| formula | system | method | magnetic moment summed over the atomic spheres of the OH at 6.93 fs [μ_B] | magnetic moment summed over the atomic spheres of the OH at 15.15 fs [μ_B] | magnetic moment summed over the atomic spheres of the OH at 24.15 fs [μ_B] | magnetic moment summed over the atomic spheres of the OH at 37.65 fs [μ_B] | magnetic moment summed over the atomic spheres of the OH at 54.15 fs [μ_B] |
|---|---|---|---|---|---|---|---|
| hydroxylated anatase TiO2(001), with 4.7 terminal OH per nm² | recoil ejection of OH from the surface, COM kick to OH along the outward normal, E_recoil = 5.724 eV, 1 O-Ti bond to slab, group's O at depth 0.75 Å from topmost atom, A_cell = 1.28 nm², T = 0 K, one run | r2SCAN molecular dynamics | 0.00 | 0.00 | 0.00 | 0.37 | 0.50 |